Computed values

[r²SCAN50] Mg2YNbO6 in R3, no. 146: computed min. direct gap = 8.899 eV
[LDA] GaAl6P7 in R3m, no. 160: CBM effective mass = 0.32 mₑ
[optPBE-vdW] AgZn2GaTe4 in I-42m, no. 121: formation energy from the elements = -0.36 eV per atom
[HSE06] Zr4N in Cmmm, no. 65: computed Eg = 0.00 eV
[HSE06] ZnZr3 in Cmcm, no. 63, lattice fixed to that of MgZr3: computed Eg = 0.00 eV
[mBEEF] Pb3HfTi2O9 in P4mm, no. 99 (remark: doubtful: it relaxed to a cell whose proportions differ from the given one's by over 8%): formation energy from the elements = -2.59 eV per atom
[HISS+SOC] CuCd2GaSe4 in I-42m, no. 121, lattice fixed to that of CuHg2GaSe4: computed Eg = 1.77 eV
[r²SCAN+D3(BJ)] TiMoS4 in R3m, -2.4% uniaxial strain along [1-100]: lowest zone-centre optic mode frequency (negative when imaginary) = 31.60 cm⁻¹
[PBEsol] inverse Heusler Mn2FeGa in F-43m, no. 216, under biaxial strain of -2% in the (001) plane (remark: doubtful): computed Eg = 0.00 eV
[HSE06] MgScInGa in Pmmm, no. 47: V/N = 20.0 Å³ per atom
[PET-MAD-S 1.6 (machine-learned potential)] ScGaAl2N4 in Pm, no. 6 (remark: without LO-TO splitting): highest phonon wavenumber at q = 0 (without LO–TO splitting) = 776 cm⁻¹
[PBEsol] Ti4Ni4In2BiSb in I-4, no. 82 (remark: without LO-TO splitting): highest phonon wavenumber at q = 0 (without LO–TO splitting) = 263 cm⁻¹